Simulation summary

Within vdW-DF2, adsorbed WCl5 on the distorted bare c-TaN(100) surface (0.65 intact molecules per nm²) (remark: the thin slab distorts; the surface is metastable, as it has a lower form) is found to have a min. d(W–Ta), adsorbate W to surface Ta of 2.76 Å.